{"compound": "amorphous InGaZnO4", "system": "Ga atom (with a share of the trapped electrons; neighbours O at 1.94, 1.94, 1.96 and 2.03 Å; nearest metal Ga at 2.49 Å; 2.66 Å from the defect) at an O vacancy holding one H (charge -1; as H on metal; the missing O was bonded to 2 Ga and 1 Zn; nearest metals Ga at 1.9 Å, Zn at 2.1 Å, Ga at 2.7 Å, Ga at 3.1 Å and Zn at 3.4 Å)", "method": "LAK ΔSCF on r2SCAN geometries", "remark": "not checked against measurements; a learned potential made the glass; it may ionize in a larger cell; metals trap two of the electrons, and in HSE06 such forms are almost never as stable as charge +1; without the cell's charged background, about 0.2 eV higher per unit of positive charge", "Ga 2p core-level shift (CLS) from the mean Ga binding energy in the pristine film [eV]": -0.83}
{"compound": "Si0.5Ge0.5(100)-(2×1) slab with one H adsorbed on each atom of the surface dimers", "system": "reaction Ge-H* + SiMe3(NMe2) → Ge-SiMe3* + HNMe2 (SiMe3(NMe2) = (dimethylamino)trimethylsilane), 1.22 nm² cell, gas at 10 Pa", "method": "transition-state theory on HSE06-D3(BJ)//r2SCAN+rVV10", "remark": "r2SCAN+rVV10 missed its lab check on sticking probabilities; one random arrangement of the alloy", "Arrhenius activation energy of the surface reaction starting from the adsorbed state at 250 °C [eV]": 0.99, "lg(k/s⁻¹) for the reaction starting from the adsorbed state, 250 °C": 1.4, "log10 kr (reverse reaction, kr in s⁻¹) at 250 °C": 0.9, "lg of the reactive collision probability at the surface at 250 °C": -10.8}
{"compound": "AlN (wurtzite), La content 16.7% of cation sites", "system": "(0001) film at +2% biaxial strain, one quasi-random Al40La8N48 cell, lowest unconstrained path found for polarization reversal in 48 formula units", "method": "r2SCAN+rVV10", "remark": "not checked against measurements", "ferroelectric switching barrier [meV per formula unit]": 34.8}
{"compound": "Cu solute atom at the [1-10]-axis Σ3 symmetric tilt CSL boundary on the (112) plane of bcc Mo", "system": "substituting on the most open Mo site, one solute atom per 0.73 nm²", "method": "r2SCAN", "remark": "this method missed its lab check", "ΔE_seg (bulk Mo substitutional reference, negative = exothermic segregation) [eV]": -0.05}
{"compound": "rutile SnO2", "space_group": "P42/mnm", "system": "C on O's site, charge +4, atom: O with 1 C at 1.43 Å and 2 Sn at 2.10 to 2.29 Å, 1.4 Å from the defect", "method": "HSE06 ΔSCF on r2SCAN geometries", "remark": "such values missed their lab check; metastable, as the same atoms form a lower defect; a lower, rearranged state exists", "O 1s BE shift vs. pristine crystal [eV]": 3.27}
{"compound": "surface reaction Al(C2H5)3* + TiF4* → Al(C2H5)3F* + TiF3* on the Al-terminated γ-TiAl(110) surface", "method": "harmonic transition-state theory on r2SCAN+rVV10//rev-vdW-DF2", "remark": "the same calculation in rev-vdW-DF2 missed its lab check on barriers; the energy of spin polarization is rev-vdW-DF2's; a lower minimum than the products' lies just after the saddle; only an estimate, as no saddle converged; the slab's lower magnetic state isn't used", "300 °C reverse rate constant per site at unit coverages, log10(k/s⁻¹)": 9.3}
{"compound": "tetrahydrofuran adsorbed on α-cristobalite SiO2(101) with 4.9 single silanols per nm²", "system": "coverage 0.61 per nm², intact", "method": "r2SCAN+rVV10", "total Bader charge summed over the adsorbate atoms, net of nuclear charge [e]": 0.05, "adsorbate-induced shift of the vacuum level [eV]": -0.29}
{"compound": "the gas-phase dissociation MoO2Br2⁺ → MoOBr2⁺ + O", "method": "ωB97M-V//ωB97X-D3(BJ)", "remark": "not checked against measurements", "reaction energy for dissociation at 0 K [eV]": 3.88}
{"compound": "polar o-Hf0.5Zr0.5O2 with 12.5% of the cations replaced by Sb and 3.12% of the O sites left vacant as compensation", "system": "stress-free, one quasi-random Hf14Zr14Sb4O62 cell, single domain, axis 1 the long one and 3 along the polarization as counted from fluorite", "method": "LDA", "remark": "not checked against measurements", "elastic stiffness coefficient c11 (Voigt notation) [GPa]": 325, "elastic stiffness coefficient c22 (Voigt notation) [GPa]": 334, "elastic stiffness coefficient c33 (Voigt notation) [GPa]": 337, "elastic stiffness coefficient c23 (Voigt notation) [GPa]": 122, "elastic stiffness coefficient c13 (Voigt notation) [GPa]": 112, "elastic stiffness coefficient c12 (Voigt notation) [GPa]": 137}
{"compound": "elementary step Sc(CH3C(CH2)CH3)Br2* → ScBr2* + CH3C(CH2)CH3* over Al–Sc-terminated Al3Sc(111)", "method": "r2SCAN+rVV10//rev-vdW-DF2", "remark": "the same calculation in rev-vdW-DF2 missed its lab check", "activation barrier relative to the adsorbed reactant [eV]": 0.86}
{"compound": "Cu(Me-amd) adsorbed on Cu(111)", "system": "Me-amd: N,N'-dimethylacetamidinate", "method": "detailed balance with unit sticking on r2SCAN+rVV10//rev-vdW-DF2", "remark": "the same calculation in rev-vdW-DF2 missed its lab check on binding energies", "desorption rate constant at 200 °C, log10(k/s⁻¹)": -17.9, "desorption rate constant at 300 °C, log10(k/s⁻¹)": -11.3, "desorption rate constant at 400 °C, log10(k/s⁻¹)": -6.8}
{"compound": "one Hf atom on free-standing monolayer h-BN with a 21.8° tilt boundary of pentagons and heptagons, with B-B bonds", "method": "HSE06+rVV10 on r2SCAN+rVV10 geometries", "remark": "not checked against measurements; an electronic state is unsure; from below, a trap on the path costs more to leave", "ΔE‡ for downward passage through the sheet, relative to the landing site on the upper face [eV]": 2.73, "out-of-plane diffusion barrier across the sheet from the bottom side, from the landing site [eV]": 2.60}
{"compound": "cleavage of the CF3CHF–F bond in gas-phase C2HF5", "system": "parent molecule: pentafluoroethane", "method": "PBE0-D3(BJ)//ωB97X-D3(BJ)", "remark": "not checked against measurements", "bond dissociation energy (BDE) at 0 K [eV]": 4.88}
{"compound": "interstitial F in a stack of amorphous HfO2 between Ti3AlC(001) electrodes", "system": "1.7 Å from the electrode's outer plane at interface 1, 7.2×10¹³ per cm²", "method": "r2SCAN", "remark": "one site in one model; far spins add noise; not checked against measurements", "formation energy at the Fermi energy of the electrode, using the F2 molecule as the chemical potential reference [eV]": -4.49}
{"compound": "the reaction chain-C6* → 2 CCC* on Ir(211)", "system": "chain-C6: a chain of bare carbon atoms", "method": "rev-vdW-DF2", "remark": "a much lower path may exist", "r‡(C–C), breaking bond [angstrom]": 2.05, "magnitude of the imaginary frequency at the transition state in the rigid-slab approximation [1/cm]": 490, "net atomic Bader charges summed over the adsorbate in the transition state [e]": -1.41, "ZPVE correction to the forward barrier height [eV]": -0.11}
{"compound": "amorphous In-Zn oxide (In:Zn = 1:5)", "system": "Zn atom (bonded to 4 O; 2.52 Å from the defect) at interstitial H (charge -1; as a hydroxyl; nearest metals Zn at 2.4 Å, Zn at 2.5 Å, In at 2.6 Å, Zn at 2.7 Å and In at 2.9 Å)", "method": "r2SCAN", "remark": "such values missed their lab check; a learned potential made the glass; it may ionize in a larger cell; metals trap two of the electrons, and in HSE06 such forms are almost never as stable as charge +1", "C_Q (e²qQ/h) of ⁶⁷Zn [MHz]": 23.0, "η (EFG)": 0.27}
{"compound": "W(110) (bare) against a-Si3N4 terminated by NH2 at 4.3 per nm² and NH at 4.3 per nm²", "system": "initial uptake of Mo(CO)6 after the inhibitor benzenethiol (100 Pa; a full layer wherever it stays), precursor at 10 Pa", "method": "transition-state theory on r2SCAN+rVV10 (no better than guessing on published processes)", "remark": "this method missed its lab check on sticking probabilities; first steps on ideal surfaces, not a film's selectivity; one patch of a glass that a learned potential made; the slab has a lower form; this approach missed its lab check on selectivity; uptake on W(110) is rough", "log10 of the ratio of the uptake rate on W(110) to that on Si3N4 at 150 °C": 9.3, "log10 of the ratio of the uptake rate on W(110) to that on Si3N4 at 250 °C": 5.8, "log10 of the ratio of the uptake rate on W(110) to that on Si3N4 at 350 °C": 5.0}
{"compound": "gas-phase dissociative electron attachment e⁻ + ZnEt(nBu) → Zn(nBu)⁻ + C2H5", "method": "r2SCAN-D4//ωB97X-D3(BJ)", "remark": "not checked against measurements", "Eth (thermochemical, 0 K) [eV]": 1.90}
{"compound": "the gas-phase dissociative ionization e⁻ + Ge(OH)4 → Ge(OH)3 + OH⁺ + 2 e⁻", "method": "r2SCAN-D4//ωB97X-D3(BJ)", "remark": "not checked against measurements", "Eth (thermochemical, 0 K) [eV]": 17.24}
{"compound": "brookite TiO2 with 4 Hf for Ti in 8 formula units", "system": "one quasi-random cell, stress-free", "method": "LDA", "remark": "the same calculation in r2SCAN+rVV10 missed its lab check; these methods wrongly put other TiO2 phases below rutile; the brookite cell's phonons weren't tested", "energy difference ΔE relative to the rutile structure [meV per formula unit]": -41.3}
{"compound": "polar orthorhombic (Pca21) HfO2 with 75% Zr on the cation sites, the dopants filling adjacent cation planes in turn, normal to the a axis", "system": "stress-free, Zr24Hf8O64 cell, uniform polarization reversal with the polar and spacer layers swapping roles", "method": "r2SCAN+rVV10", "remark": "not checked against measurements", "total energy change on polarization reversal with the dopant configuration frozen [meV per formula unit]": 0.0, "spontaneous polarization Ps (half the switched charge along c) [μC/cm2]": 53.8}
{"compound": "[CdF3(H2O)2]- (solvent: water)", "system": "distorted trigonal bipyramidal, singlet", "method": "ωB97M-V/SMD//B3LYP-D4 with no outer waters", "lowest Cd–F WBI": 0.13, "max. WBI(Cd–F)": 0.17, "smallest Wiberg bond order among the Cd–OH2 bonds": 0.06, "max. WBI(Cd–OH2)": 0.09}
{"compound": "CuAl", "space_group": "C2/m", "system": "copper self-interstitial (Cu_{i}), cell with β = 125°", "method": "r2SCAN", "remark": "not checked against measurements; the path runs obliquely to this direction", "activation volume of migration along the c axis [Å³]": 5.3, "harmonic TST attempt frequency (Vineyard) for hops along c [THz]": 4.4, "modulus of the saddle-point imaginary phonon frequency for c-axis migration [THz]": 2.3}
{"compound": "gas-phase DEA reaction SnH3(NH2) + e⁻ → SnH2(NH2) + H⁻", "method": "ωB97M-V//ωB97X-D3(BJ)", "remark": "not checked against measurements", "Eth (thermochemical, 0 K) [eV]": 2.32}
{"compound": "otherwise Cl-covered Si(001)-2×1", "system": "reaction CH3* + H* → CH4(g) (recombinative desorption) at the two atoms of one dimer (Si-CH3 and Si-H), 2.36 nm² cell", "method": "rev-vdW-DF2//r2SCAN+rVV10", "remark": "not checked against measurements; the reference surface relaxed to a lower form", "ΔE_rxn (to separated products) [eV]": 1.93, "reaction energy (to the adsorbed products, before desorption) [eV]": 1.71, "desorption energy of the gaseous byproduct [eV]": 0.22}
{"compound": "non-crystalline In-Ga oxide of metal composition In:Ga = 1:5", "system": "In atom (neighbours O at 2.07, 2.10, 2.14 and 2.18 Å; nearest metal Ga at 2.90 Å; 3.94 Å from the defect) with the most spin in its sphere at an O vacancy holding one H (charge 0; as H on metal; the missing O was bonded to 1 In and 2 Ga; nearest metals Ga at 1.8 Å, In at 2.1 Å, Ga at 2.7 Å, Ga at 3.5 Å and Ga at 3.6 Å)", "method": "HSE06 on r2SCAN geometries", "remark": "not checked against measurements; a learned potential made the glass; it may ionize in a larger cell; this method's Ga and In couplings were 30 to 70% too small in two measured radicals; the isotropic part lacks core polarization; this form is never the stable one in HSE06", "isotropic hyperfine constant A_iso of ¹¹⁵In [MHz]": 5728, "¹¹⁵In HFCC (smallest-magnitude principal component) [MHz]": 5668, "principal value of A(¹¹⁵In) with the second-largest magnitude [MHz]": 5676, "A_max(¹¹⁵In) (hyperfine principal value of largest magnitude) [MHz]": 5839}
{"compound": "hydroxylated wurtzite ZnO(0001) (5.6 bridging OH/nm²)", "system": "Zn atom (in C2H5O3Zn; bonded to C, and to 2 O of the surface) of the adsorbed product of the step O-ZnEt* + O3 → O-Zn(CH2CH2-OOOH)* (earlier: ZnEt2 binds at O-H and loses Et as C2H6), coverage 0.92 per nm²", "method": "HSE06 ΔSCF on r2SCAN+rVV10 geometries", "remark": "its lab check passed, but had no case like this; the slab has an unscreened polarization field; the slab's own field lowers the top's lines by roughly 0.2 eV against the substrate's; the product may have lower forms", "Zn 2p3/2 core-level shift with respect to the substrate line [eV]": 0.86}
{"compound": "molybdenum hemicarbide (Mo2C)", "space_group": "Pbcn", "system": "tungsten diffusion via vacancies, on Mo's site, paired with a vacancy of Mo, axes a < c < b", "method": "RPBE on r2SCAN geometries", "remark": "the same calculation in r2SCAN missed its lab check", "activation energy of diffusion at a fixed vacancy concentration [eV]": 2.62}
{"compound": "bare Ru(0001) slab", "system": "reaction [C11H19O2]* + Hf(NMe2)4 → NMe2* + [C11H19O2]Hf(NMe2)3* (Hf(NMe2)4 = tetrakis(dimethylamido)hafnium) at a full inhibitor layer of 2,2,6,6-tetramethyl-3,5-heptanedione (enol) (bound by Hthd → C11H19O2* + ½ H2; 1.9 per nm²), 1.57 nm² cell", "method": "r2SCAN+rVV10", "remark": "not checked against measurements; from a constrained structure, not a true saddle", "ETS − E(separated reactants) [eV]": 2.46, "activation energy from the adsorbed state [eV]": 3.14}
{"compound": "tetragonal barium titanium oxide", "system": "hydrogen on the oxygen site (H_{O}), on the 1b site with 2 Ti neighbours at a mean 2.05 Å, in the growth that favours it most, with chemical potentials relative to the elements of -0.71 eV for H and -5.39 eV for O", "method": "r2SCAN with HSE06 band edges", "remark": "the perfect host is probably unstable at 0 K; not checked against measurements", "charge-state +1 formation energy (EF at the VB maximum) [eV]": -3.40, "defect formation enthalpy with the Fermi energy at midgap [eV]": -1.75}
{"compound": "gas-phase dissociative electron attachment e⁻ + ZnH(iPr) → Zn(iPr) + H⁻", "method": "B2GP-PLYP-D3(BJ)//ωB97X-D3(BJ)", "remark": "not checked against measurements", "Eth (thermochemical, 0 K) [eV]": 2.63}
{"compound": "hydroxylated monoclinic HfO2(001) surface (7.6 bridging OH/nm²)", "system": "N atom (in C6H16HfN2; bonded to 2 C and Hf, and to Hf of the surface) of the adsorbed product of the step O-H* + O-Hf(NEtMe)3* → (O)2Hf(NEtMe)2* + HNEtMe (earlier: Hf(NEtMe)4 binds at O-H and loses NEtMe as HNEtMe), coverage 0.95 per nm²", "method": "HSE06 ΔSCF on r2SCAN+rVV10 geometries", "remark": "its lab check passed, but had no case like this; the product may have lower forms", "N 1s core ionization energy (relative to the vacuum level of the surface with no adsorbate, calibrated using one experimental peak) [eV]": 402.97}